RPBE//rev-vdW-DF2 run on SiH₃* on Si-terminated tetragonal MoSi₂(112), 1.24 nm² cell (remark: not checked against measurements; the surface itself rearranges) finished: E_form per adsorbate (mean, 8.1 nm⁻², reference states SiH₄(g), H₂(g)) = 0.25 eV
RPBE//rev-vdW-DF2 run on adlayer of Cp on Mo(110), 1.75 nm² cell (remark: not checked against measurements) finished: E_form per adsorbate (mean, 4.0 nm⁻², reference states CH₄(g), H₂(g)) = 6.21 eV
RPBE//rev-vdW-DF2 run on an adlayer of atomic Ti on Si-terminated C54-TiSi2(111), 1.36 nm² cell (remark: not checked against measurements; lies above a mixture of thinner and denser layers in rev-vdW-DF2; the program warned about an electronic state; may be far too high, as forms that rebuild the surface were set aside) finished: ΔE_f per adsorbate at 13.2 nm^-2 vs. Ti(s), mean = 0.06 eV
RPBE//rev-vdW-DF2 run on an adlayer of Me-amd on Ru(10-15), 1.69 nm² cell, Me-amd: N,N'-dimethylacetamidinate (remark: not checked against measurements) finished: average formation energy per adsorbate at a coverage of 0.6 nm⁻², relative to gas-phase CH₄, NH₃ and H₂ = 4.01 eV, average formation energy per adsorbate at a coverage of 1.2 nm⁻², relative to gas-phase CH₄, NH₃ and H₂ = 4.22 eV, average formation energy per adsorbate at a coverage of 1.8 nm⁻², relative to gas-phase CH₄, NH₃ and H₂ = 4.40 eV, average formation energy per adsorbate at a coverage of 2.4 nm⁻², relative to gas-phase CH₄, NH₃ and H₂ = 4.45 eV, average formation energy per adsorbate at a coverage of 3.0 nm⁻², relative to gas-phase CH₄, NH₃ and H₂ = 4.81 eV, average formation energy per adsorbate at a coverage of 3.5 nm⁻², relative to gas-phase CH₄, NH₃ and H₂ = 5.29 eV
r²SCAN+rVV10//rev-vdW-DF2 run on an adlayer of Me-amd on Ni/Si-terminated NiSi(111), 1.16 nm² cell, Me-amd: N,N'-dimethylacetamidinate (remark: not checked against measurements; a forced packing, past saturation) finished: average formation energy per adsorbate at a coverage of 4.3 nm⁻², relative to gas-phase CH₄, NH₃ and H₂ = 4.10 eV, average formation energy per adsorbate at a coverage of 5.2 nm⁻², relative to gas-phase CH₄, NH₃ and H₂ = 4.79 eV
rev-vdW-DF2 run on CH₂CHCH₂ overlayer on the Si-terminated (011) face of PtSi (b < a < c axis setting), 1.58 nm² cell (remark: not checked against measurements) finished: E_form per adsorbate (mean, 0.6 nm⁻², reference states CH₄(g), H₂(g)) = 1.71 eV, E_form per adsorbate (mean, 1.9 nm⁻², reference states CH₄(g), H₂(g)) = 1.74 eV, E_form per adsorbate (mean, 2.5 nm⁻², reference states CH₄(g), H₂(g)) = 1.76 eV, E_form per adsorbate (mean, 3.2 nm⁻², reference states CH₄(g), H₂(g)) = 1.90 eV, E_form per adsorbate (mean, 3.8 nm⁻², reference states CH₄(g), H₂(g)) = 1.98 eV, E_form per adsorbate (mean, 5.1 nm⁻², reference states CH₄(g), H₂(g)) = 2.11 eV
optB88-vdW//rev-vdW-DF2 run on an adlayer of CH on Si-terminated CoSi2(111), 1.12 nm² cell (remark: not checked against measurements) finished: E_form per adsorbate (mean, 0.9 nm⁻², reference states CH₄(g), H₂(g)) = 1.95 eV
rev-vdW-DF2 run on an adlayer of CH3CH(CH3)O on Si/Ti-terminated Ti5Si3(0001), 1.44 nm² cell (remark: not checked against measurements; the program warned about an electronic state) finished: average formation energy per adsorbate at a coverage of 5.6 nm⁻², relative to gas-phase CH₄, H₂O and H₂ = 0.51 eV
rev-vdW-DF2 run on layer of adsorbed C5H5 on the Al/Rh-terminated RhAl(110) slab, 1.01 nm² cell (remark: not checked against measurements; a forced packing, past saturation) finished: E_form per adsorbate (mean, 5.9 nm⁻², reference states CH₄(g), H₂(g)) = 6.47 eV
optB88-vdW//rev-vdW-DF2 run on atomic chlorine adsorbed as a layer on Rh(211), 1.07 nm² cell (remark: the surface itself rearranges) finished: adlayer formation energy per adsorbate at 11.2/nm², with gas-phase Cl₂ as the reference state = -1.58 eV, adlayer formation energy per adsorbate at 12.2/nm², with gas-phase Cl₂ as the reference state = -1.48 eV, adlayer formation energy per adsorbate at 13.1/nm², with gas-phase Cl₂ as the reference state = -1.39 eV, adlayer formation energy per adsorbate at 15.0/nm², with gas-phase Cl₂ as the reference state = -1.13 eV
optB88-vdW//rev-vdW-DF2 run on atomic oxygen adsorbed as a layer on Pt(111), 1.29 nm² cell (remark: the surface itself rearranges; at best metastable in rev-vdW-DF2) finished: adlayer formation energy per adsorbate at 11.7/nm², with gas-phase O₂ as the reference state = -0.71 eV
r²SCAN+rVV10//rev-vdW-DF2 run on atomic tantalum adsorbed as a layer on Al-terminated Al₃Ta(110), 1.4 nm² cell (remark: not checked against measurements; lies above a mixture of thinner and denser layers in rev-vdW-DF2) finished: ΔE_f per adsorbate at 2.9 nm^-2 vs. Ta(s), mean = 1.32 eV, ΔE_f per adsorbate at 4.3 nm^-2 vs. Ta(s), mean = 1.45 eV, ΔE_f per adsorbate at 7.2 nm^-2 vs. Ta(s), mean = 1.14 eV, ΔE_f per adsorbate at 8.6 nm^-2 vs. Ta(s), mean = 0.98 eV, ΔE_f per adsorbate at 11.5 nm^-2 vs. Ta(s), mean = 0.97 eV, ΔE_f per adsorbate at 12.9 nm^-2 vs. Ta(s), mean = 0.89 eV
rev-vdW-DF2 run on CN* on Ir(211), 1.09 nm² cell (remark: the surface itself rearranges; may be far too high, as forms that rebuild the surface were set aside) finished: average formation energy per adsorbate at a coverage of 16.4 nm⁻², relative to gas-phase CH₄, NH₃ and H₂ = 3.36 eV
rev-vdW-DF2 run on an adlayer of CH3CH(CH2)CH3 on Al-terminated γ-TiAl(110), 1.37 nm² cell (remark: not checked against measurements) finished: E_form per adsorbate (mean, 0.7 nm⁻², reference states CH₄(g), H₂(g)) = 2.40 eV
RPBE//rev-vdW-DF2 run on an adlayer of CH3C on W(110), 1.14 nm² cell finished: E_form per adsorbate (mean, 10.5 nm⁻², reference states CH₄(g), H₂(g)) = 2.14 eV
r²SCAN+rVV10//rev-vdW-DF2 run on an adlayer of TiCp on Si-terminated TiSi(210) (axes b < c < a), 1.95 nm² cell (remark: not checked against measurements; may be too high, as it was run without spin) finished: adlayer formation energy per adsorbate at 1.0/nm², with bulk Ti, gaseous CH₄ and gaseous H₂ as reference states = 4.75 eV, adlayer formation energy per adsorbate at 2.1/nm², with bulk Ti, gaseous CH₄ and gaseous H₂ as reference states = 4.78 eV